DFT results

[MACE-MPA-0 (machine-learned potential)] C1 Si1 [P3m1]: structural energy difference relative to the P63mc form = 0.96 meV atom⁻¹
[PBEsol+SOC] N1 W1 [F-43m] (remark: doubtful: it includes the strain energy of another functional's geometry): structural energy difference relative to the P63mc form = 489.4 meV atom⁻¹
[GFN1-xTB (tight binding)] rock-salt GaN [Fm-3m]: structural energy difference relative to the P63mc form = 172.1 meV atom⁻¹
[TPSS] wurtzite CdS [P63mc], started as wurtzite (remark: doubtful: it includes the strain energy of another functional's geometry): structural energy difference relative to the P63mc form = -2.05 meV atom⁻¹
[PET-OMAD-S (machine-learned potential)] Mo1 N1 [F-43m] (remark: doubtful: it includes the strain energy of another functional's geometry): structural energy difference relative to the P63mc form = 411.8 meV atom⁻¹
[r²SCAN] zinc-blende ZnS [F-43m]: structural energy difference relative to the P63mc form = -0.52 meV atom⁻¹
[GGA-PBEsol] Mg1 S1 [R3m]: structural energy difference relative to the P63mc form = -1.36 meV atom⁻¹
[PET-MAD-S 1.6+D3(BJ) (machine-learned potential)] S2 Sn1 [I-42d]: structural energy difference relative to the P63mc form = 103.4 meV atom⁻¹
[GGA-PBE] zinc-blende SnC [F-43m]: structural energy difference relative to the P63mc form = 1.17 meV atom⁻¹
[optB88-vdW] S1 Se1 Zn2 [R3m]: structural energy difference relative to the P63mc form = -2.69 meV atom⁻¹
[r²SCAN] B2 AgI (remark: doubtful: it includes the strain energy of another functional's geometry): structural energy difference relative to the P63mc form = 318.9 meV atom⁻¹
[r2SCAN+D4] MgSe [R3m]: structural energy difference relative to the P63mc form = -1.70 meV atom⁻¹
[PBE+D3(BJ)] hexagonal GaTe [P63/mmc]: structural energy difference relative to the P63mc form = -0.97 meV atom⁻¹
[GGA-PBE] CaGe2 [I4/mmm] (remark: doubtful: it includes the strain energy of another functional's geometry): structural energy difference relative to the P63mc form = 185.5 meV atom⁻¹